DFT results

the gas-phase dissociative electron attachment e⁻ + ScH2(NH2) → ScH2⁻ + NH2 by PBE0-D3(BJ)//ωB97X-D3(BJ) (remark: not checked against measurements) → 0 K thermochemical threshold energy 3.49 eV
gas-phase dissociative electron attachment e⁻ + InH(NEtMe) → InH⁻ + NEtMe by PBE0-D3(BJ)//ωB97X-D3(BJ) (remark: not checked against measurements) → 0 K thermochemical threshold energy 0.68 eV
gas-phase dissociative electron attachment e⁻ + GeMe2(iPr) → GeMe2⁻ + iPr by PBE0-D3(BJ)//ωB97X-D3(BJ) (remark: not checked against measurements) → 0 K thermochemical threshold energy 1.20 eV
gas-phase dissociative ionization e⁻ + Mo(Me-amd) → Mo⁺ + Me-amd + 2 e⁻, Me-amd: N,N'-dimethylacetamidinato by B2GP-PLYP-D3(BJ)//ωB97X-D3(BJ) (remark: not checked against measurements) → 0 K thermochemical threshold energy 9.87 eV
gas-phase dissociative electron attachment e⁻ + Ta(SiMe3)F4 → TaF4 + SiMe3⁻ by r2SCAN-D4//ωB97X-D3(BJ) (remark: not checked against measurements) → 0 K thermochemical threshold energy 1.73 eV
gas-phase AsH3⁺ formation via e⁻ + WCl5(AsH3) → WCl5 + AsH3⁺ + 2e⁻ by PBE0-D3(BJ)//ωB97X-D3(BJ) (remark: not checked against measurements) → 0 K thermochemical threshold energy 10.26 eV
the gas-phase ion-pair formation e⁻ + RuH2F → RuHF⁺ + H⁻ + e⁻ by ωB97M-V//ωB97X-D3(BJ) (remark: not checked against measurements; a species has a lower, rearranged form) → 0 K thermochemical threshold energy 10.58 eV
the gas-phase dissociative electron attachment e⁻ + TaCl5 → TaCl4⁻ + Cl by r2SCAN-D4//ωB97X-D3(BJ) (remark: not checked against measurements; a ground state's spin is unsure) → 0 K thermochemical threshold energy 2.07 eV
dissociative ionization of gas-phase InF3 by electron impact to give InF2⁺ + F + 2e⁻ by PBE0-D3(BJ)//ωB97X-D3(BJ) (remark: not checked against measurements) → 0 K thermochemical threshold energy 13.22 eV
the gas-phase ion-pair formation e⁻ + BCl(OH)2 → BCl(OH)⁺ + OH⁻ + e⁻ by r2SCAN-D4//ωB97X-D3(BJ) (remark: not checked against measurements) → 0 K thermochemical threshold energy 11.63 eV
the gas-phase dissociative ionization e⁻ + Co(CO)(NO)(PF3) → Co(NO)(PF3)⁺ + CO + 2 e⁻ by ωB97M-V//ωB97X-D3(BJ) (remark: not checked against measurements; spin-contaminated) → 0 K thermochemical threshold energy 8.49 eV
electron-induced ionization and fragmentation of an isolated SnH3 molecule into a weakly bound SnH2⁺ complex and atomic hydrogen (2 outgoing electrons) by CCSD(T)//ωB97X-D3(BJ) (remark: not checked against measurements) → 0 K thermochemical threshold energy 9.76 eV
dissociative electron capture by gaseous PFBr to give PBr + F⁻ by B2GP-PLYP-D3(BJ)//ωB97X-D3(BJ) (remark: not checked against measurements) → 0 K thermochemical threshold energy 1.36 eV
gas-phase DEA channel SiCl3(NCO) + e⁻ → SiCl3⁻ + NCO by B2GP-PLYP-D3(BJ)//ωB97X-D3(BJ) (remark: not checked against measurements) → 0 K thermochemical threshold energy 2.31 eV
gas-phase ion-pair formation e⁻ + SnMe3(CH2tBu) → SnMe3⁻ + CH2tBu⁺ (rearranged) + e⁻ by ωB97M-V//ωB97X-D3(BJ) (remark: not checked against measurements) → 0 K thermochemical threshold energy 7.72 eV
the gas-phase dissociative electron attachment e⁻ + BF2Br → BFBr + F⁻ by PBE0-D3(BJ)//ωB97X-D3(BJ) (remark: not checked against measurements) → 0 K thermochemical threshold energy 3.77 eV